First-principles data

crystal; system; functional; remark; result
short-circuited metal-insulator-metal stack (metal: Pd(111), insulator: wurtzite Ga₀.₆₇Sc₀.₃₃N(0001)); t_FE = 8 cation layers, ordered alloy (minority-cation zigzag chains), Pd (fcc) strained to the FE, abrupt interfaces, single domain; r2SCAN+rVV10; not checked against measurements; "out-of-plane zero-field polarization of the structure in the film's middle (counted from the layered hexagonal structure) 114.4 μC/cm²; electric displacement field in the film's middle 113.9 μC/cm²; out-of-plane strain in the film's middle (relative to the bulk at the same in-plane lattice) 0.0 %; mean out-of-plane polar cation-anion offset in the bulk 0.58 Å"
MFM capacitor of tetragonal (P4mm) PbTiO₃ (001) with its Co-terminated CoAl(001) top and bottom electrodes shorted; TiO₂-terminated bottom, PbO-terminated top, 16 cation monolayers, CsCl-prototype CoAl electrodes strained to match the film, abrupt single-domain supercell, polarization pointing toward the bottom electrode; r2SCAN+rVV10; "not checked against measurements; carriers spilled into the film in r2SCAN+rVV10, so barriers and fields reflect a pinned band edge, not the interface"; out-of-plane zero-field polarization of the structure in the film's middle 77.7 μC/cm²
ferroelectric o-phase (Pca21) Hf₀.₅Zr₀.₅O₂ (001) layer between two grounded Ti-terminated TiN (111) contacts; 8 cation planes thick, ordered alloy, rock-salt TiN strained to fit the film, abrupt single-domain model, polarization counted from cubic fluorite, with Hf in place of all the outermost cations at its top interface, polarized toward the top interface; r2SCAN+rVV10; not checked against measurements; "out-of-plane zero-field polarization of the structure in the film's middle (counted from cubic fluorite) 54.5 μC/cm²; electric displacement field in the film's middle 54.7 μC/cm²; out-of-plane strain in the film's middle (relative to the bulk at the same in-plane lattice) -0.2 %; mean out-of-plane polar cation-anion offset in the bulk 0.29 Å"
tetragonal (P4mm) KNbO₃(001) sandwiched between short-circuited Ag(001) electrodes; 17 cation planes thick, ending in NbO2, fcc Ag strained to fit the film, started as one domain, polarity named as it started; r2SCAN+rVV10; "not checked against measurements; the film split into two opposed domains, so its polarization and field are only means; carriers spilled into the film in r2SCAN+rVV10, so barriers and fields reflect a pinned band edge, not the interface"; out-of-plane zero-field polarization of the structure in the film's middle 9.3 μC/cm²
tetragonal (P4mm) PbZr₀.₅Ti₀.₅O₃(001) sandwiched between short-circuited V(001) electrodes; 17 cation planes thick, ending in PbO, ordered alloy, bcc V strained to fit the film, single domain; r2SCAN+rVV10; "not checked against measurements; the electrode is strained by up to 5.3%; an interface reacted"; "out-of-plane zero-field polarization of the structure in the film's middle 83.0 μC/cm²; electric displacement field in the film's middle 82.4 μC/cm²; out-of-plane strain in the film's middle (relative to the bulk at the same in-plane lattice) 0.0 %"
MFM capacitor of tetragonal (P4mm) PbZr₀.₅Ti₀.₅O₃ (001) with its Co-terminated CoAl(001) top and bottom electrodes shorted; 16 cation planes thick, ending in (Zr,Ti)O2 below and PbO above, ordered alloy, CsCl-type CoAl strained to fit the film, abrupt single-domain model, polarized toward the top interface; r2SCAN+rVV10; not checked against measurements; "out-of-plane zero-field polarization of the structure in the film's middle 77.6 μC/cm²; out-of-plane strain in the film's middle (relative to the bulk at the same in-plane lattice) -0.5 %; mean out-of-plane polar cation-anion offset in the bulk 0.42 Å"
orthorhombic (Pca2_1) HfO₂(001) ferroelectric capacitor with Mo(110) electrodes at zero bias; N = 8 cation planes, bcc Mo electrodes strained to the film lattice, abrupt monodomain model, P from the cubic (Fm-3m) fluorite reference, top interface modified by −1/2 O and +1/2 N per outermost cation, P toward the top interface; r2SCAN+rVV10; not checked against measurements; "out-of-plane zero-field polarization of the structure in the film's middle (counted from cubic fluorite) 51.8 μC/cm²; electric displacement field in the film's middle 51.1 μC/cm²; out-of-plane strain in the film's middle (relative to the bulk at the same in-plane lattice) 0.0 %; mean out-of-plane polar cation-anion offset in the bulk 0.29 Å"
a shorted capacitor of polar (Pca21) HfO2 (111) between Pd(111) electrodes; 6 cation planes thick, fcc Pd strained to fit the film, abrupt single-domain model, polarization counted from cubic fluorite; r2SCAN+rVV10; not checked against measurements; "out-of-plane zero-field polarization of the structure in the film's middle (counted from cubic fluorite) 30.2 μC/cm²; electric displacement field in the film's middle 29.7 μC/cm²; out-of-plane strain in the film's middle (relative to the bulk at the same in-plane lattice) 0.1 %; mean out-of-plane polar cation-anion offset in the bulk 0.17 Å"
shorted capacitor of wurtzite Al0.67Sc0.33N (0001) on Pt(111) and under W-ended WN(0001); 8 cation planes thick, ordered alloy with zigzag chains of the rarer cation, fcc Pt and NiAs-type WN strained to fit the film, abrupt single-domain model, polarized away from the top interface; r2SCAN+rVV10; not checked against measurements; "out-of-plane zero-field polarization of the structure in the film's middle (counted from the layered hexagonal structure) 114.0 μC/cm²; electric displacement field in the film's middle 118.3 μC/cm²; out-of-plane strain in the film's middle (relative to the bulk at the same in-plane lattice) 1.0 %; mean out-of-plane polar cation-anion offset in the bulk 0.50 Å"
a shorted capacitor of polar (Pca21) Hf0.5Zr0.5O2 (001) between Ta-ended TaN(111) electrodes; 8 cation planes thick, ordered alloy, rock-salt TaN strained to fit the film, abrupt single-domain model, polarization counted from cubic fluorite, with 1/2 O added for each outermost cation at its top interface, polarized toward the top interface; r2SCAN+rVV10; "not checked against measurements; an electrode reconstructed"; "out-of-plane zero-field polarization of the structure in the film's middle (counted from cubic fluorite) 55.0 μC/cm²; electric displacement field in the film's middle 55.2 μC/cm²; out-of-plane strain in the film's middle (relative to the bulk at the same in-plane lattice) 0.0 %"
short-circuited capacitor of tetragonal P4mm PbTiO₃ (001) between a SrO-terminated SrRuO₃(001) bottom electrode and an Ir(001) top electrode; 17-cation-plane film with TiO₂ terminations, cubic-perovskite SrRuO₃ and fcc Ir matched to the film in-plane lattice, sharp interfaces, single domain, P pointing toward the bottom interface; r2SCAN+rVV10; "not checked against measurements; carriers spilled into the film in r2SCAN+rVV10, so barriers and fields reflect a pinned band edge, not the interface"; "out-of-plane zero-field polarization of the structure in the film's middle 79.2 μC/cm²; electric displacement field in the film's middle 77.5 μC/cm²"
a shorted capacitor of tetragonal (P4mm) PbZr0.5Ti0.5O3 (001) between Cr(001) electrodes; 17 cation planes thick, ending in (Zr,Ti)O2, ordered alloy, bcc Cr strained to fit the film, abrupt single-domain model; r2SCAN+rVV10; "not checked against measurements; carriers spilled into the film in r2SCAN+rVV10, so barriers and fields reflect a pinned band edge, not the interface"; "out-of-plane zero-field polarization of the structure in the film's middle 80.4 μC/cm²; electric displacement field in the film's middle 79.2 μC/cm²"
short-circuited metal-insulator-metal stack (metal: Pt(111), insulator: wurtzite AlN(0001)); 8 cation planes thick, fcc Pt strained to fit the film, abrupt single-domain model, with 1 N removed and 1 O added for each outermost cation at its top interface, polarized away from the top interface; r2SCAN+rVV10; "not checked against measurements; an electrode reconstructed"; "out-of-plane zero-field polarization of the structure in the film's middle (counted from the layered hexagonal structure) 136.9 μC/cm²; electric displacement field in the film's middle 138.6 μC/cm²; out-of-plane strain in the film's middle (relative to the bulk at the same in-plane lattice) 0.0 %"
a shorted capacitor of polar (Pca21) ZrO2 (001) between Ti-ended TiN(111) electrodes; 8 cation planes thick, rock-salt TiN strained to fit the film, abrupt single-domain model, polarization counted from cubic fluorite, with 1/2 O added for each outermost cation at its top interface, polarized away from the top interface; r2SCAN+rVV10; "not checked against measurements; a band edge is near the Fermi level in r2SCAN+rVV10, so carriers may spill into the film"; "out-of-plane zero-field polarization of the structure in the film's middle (counted from cubic fluorite) 50.6 μC/cm²; electric displacement field in the film's middle 49.7 μC/cm²"
tetragonal (P4mm) PbZr₀.₅Ti₀.₅O₃(001) sandwiched between short-circuited Pd(001) electrodes; film thickness 17 cation planes ending in (Zr,Ti)O₂, alloy treated as ordered, fcc Pd matched to the film, single-domain model with abrupt interfaces; r2SCAN+rVV10; not checked against measurements; "out-of-plane zero-field polarization of the structure in the film's middle 76.7 μC/cm²; out-of-plane strain in the film's middle (relative to the bulk at the same in-plane lattice) -0.7 %; mean out-of-plane polar cation-anion offset in the bulk 0.42 Å"